Calculated properties

triclinic RuTlBrCl<sub>6</sub> in P1 by r2SCAN+rVV10 -> mean atomic volume 29 Å³ per atom
Tl2CeNpO6 in Fm-3m by r²SCAN -> electron density-of-states effective mass 38 m0, effective DOS N<sub>c</sub> (T = 300 K) 5.9e+21 cm⁻³, energy separation to the next conduction band of the same spin 0.00 eV, m<sub>h</sub> 10 m0, hole density-of-states effective mass 13 m0, effective density of states in the valence band at room temperature 1.2e+21 cm⁻³
triclinic C<sub>22</sub>H<sub>26</sub>F<sub>4</sub>I<sub>2</sub>N<sub>4</sub>O<sub>2</sub> in P-1 by r2SCAN+rVV10 -> electric field gradient V<sub>zz</sub> at O -14.7 ×10²¹ V/m², O quadrupolar asymmetry parameter η<sub>Q</sub> 0.38, magnitude of C<sub>Q</sub>(O) 9.12 MHz, maximum oxygen nuclear quadrupole resonance (NQR) frequency 2.66 MHz, electric field gradient V<sub>zz</sub> at I 121 ×10²¹ V/m², I quadrupolar asymmetry parameter η<sub>Q</sub> 0.01
K2InP2S7 in C2/m by r2SCAN+rVV10 -> Bader volume averaged over K sites 21.9 Å^3, Bader volume averaged over In sites 15.1 Å^3, Bader volume averaged over P sites 10.6 Å^3, Bader volume averaged over S sites 31.6 Å^3